First-principles data

ordered ZnSn₀.₅Ge₀.₅O₃ (#146) by rigid-ion Morse (force field) => volume 10.2 Å³/atom